Simulation summary

When H interstitial (H_i) near the interface, o-Hf0.5Zr0.5O2(100) on a-Al2O3 (z = 2.1 Å into a-Al2O3 (z = 0 at interface 2), nearest bonded atoms 1 O at q = +1 and 1 Al at q = -1) is calculated with TASK (remark: one site in one model; shallow levels aren't counted), the stable charge state with the Fermi level at the VBM of orthorhombic Hf0.5Zr0.5O2 is 1 e and the stable charge state with the Fermi level at the CBM of orthorhombic Hf0.5Zr0.5O2 is -1 e.